At the r²SCAN level, Rh₃Zn₂ (space group P4/mmm) shows a mean interband ε″ (800–2500 nm) of 62.
At the r²SCAN level, HfGa₂ (space group I4₁/amd) shows a mean interband ε″ (800–2500 nm) of 37.
According to r²SCAN, Hf₂ZrIrAu₂Ga₃ (space group Amm2) has a mean interband ε″ (800–2500 nm) of 30.
At the r²SCAN level, YCr₂Si₂C (space group P4/mmm) shows a mean interband ε″ (800–2500 nm) of 37.
According to r²SCAN, Pd12Al3Bi (space group P4/mmm) has a mean interband ε″ (800–2500 nm) of 38.
At the r²SCAN level, YPdP (space group P6₃/mmc) shows a mean interband ε″ (800–2500 nm) of 8.1.
At the r²SCAN level, Hf4Ni2Al5 (space group P2/m) shows a mean interband ε″ (800–2500 nm) of 42.
According to r²SCAN, Cs₂NaAu₂ (space group C2/c) has a mean interband ε″ (800–2500 nm) of 9.1.
At the r²SCAN level, Sc₂Co₂Ge (space group Immm) shows a mean interband ε″ (800–2500 nm) of 29.
At the r²SCAN level, Sr₂Ru₁₂P₇ (space group P6̄) shows a mean interband ε″ (800–2500 nm) of 38.
At the r²SCAN level, Ba₃RhIn (space group C2/m) shows a mean interband ε″ (800–2500 nm) of 23.
At the r²SCAN+rVV10 level, Sn₄AsTe₇ (space group P3̄m1) shows a mean interband ε″ (800–2500 nm) of 23.